First-principles data

We ran PBEsol on r2SCAN geometries on one impact of a neutral 25 eV Cl atom on bare Si(100), with buckled dimers (p(2×2)) (incident along the normal, aimed at a point 0.1 Å from the highest Si atom, on a line that passes 0.10 Å from Si at the top and 1.82 Å from Si 1.4 Å below the top, slab at 0 K) (remark: not checked against measurements; the slab is thin for this impact; not converged with the k-mesh; one trajectory, not a mean) and found that its ΔE_final of the relaxed Cl-holding slab and everything that left it, at rest, relative to the untouched slab plus free Cl is 2.95 eV.